Calculated properties

MnNi2Ga3 [P4/mmm] by HSE06 (remark: not the ground state) → electronic DOS in a window of about ±0.4 eV centered on the Fermi energy 0.314 states/eV per atom, maximum atom-resolved spin moment 3.925 Bohr magnetons
Ti3Ni4Ge2Si2 [Immm], +2% biaxial strain in the (001) plane by PBEsol → electronic DOS in a window of about ±0.4 eV centered on the Fermi energy 0.564 states/eV per atom, energy relative to the unstrained structure 10.52 meV atom⁻¹, mean biaxial stress (tension positive) 6.854 GPa
TaSc6O12 [R-3, no. 148], cell parameters taken from Gd6TaO12 by TM → electronic DOS in a window of about ±0.4 eV centered on the Fermi energy 0.617 states/eV per atom
Ga2Sr3Se6 [I4/mmm, no. 139] by TM → electronic DOS in a window of about ±0.4 eV centered on the Fermi energy 0.209 states/eV per atom
Ga5AlN5As [P-6m2, no. 187] by rev-vdW-DF2 → electronic DOS in a window of about ±0.4 eV centered on the Fermi energy 0.141 states/eV per atom
Cu4Ge2Se3S3 [Pmm2, no. 25], ordered Pmm2 structure with 56% unlike-atom pairs by OFR2 → electronic DOS in a window of about ±0.4 eV centered on the Fermi energy 0.179 states/eV per atom
ordered PtS1.25Te0.75 [Pm, no. 6] by MS0 → electronic DOS in a window of about ±0.4 eV centered on the Fermi energy 0.221 states/eV per atom
GaCu2AuS4 [Fmm2, no. 42] by PBEsol → electronic DOS in a window of about ±0.4 eV centered on the Fermi energy 0.573 states/eV per atom
Ga5Pd [I4/mcm, no. 140], [110]–[001] shear strain: +2.25% by MVS → electronic DOS in a window of about ±0.4 eV centered on the Fermi energy 0.233 states/eV per atom
Ru4FeAl3 [P4/mmm], -2.25% uniaxial strain along [001], other dimensions held by PBEsol → electronic DOS in a window of about ±0.4 eV centered on the Fermi energy 0.643 states/eV per atom, maximum atom-resolved spin moment 2.399 Bohr magnetons, energy relative to the unstrained structure 7.920 meV atom⁻¹, stress along the uniaxial loading direction (positive for tension) -8.774 GPa
GaBiAg2Se4 [P1, no. 1], ordered P1 structure by WC → electronic DOS in a window of about ±0.4 eV centered on the Fermi energy 0.198 states/eV per atom
NiZn2K3Na3O6 [P31m, no. 157] by PBEsol (remark: doubtful: the average over energy may be far from the value at the Fermi level itself, and can even change the other way) → electronic DOS in a window of about ±0.4 eV centered on the Fermi energy 0.365 states/eV per atom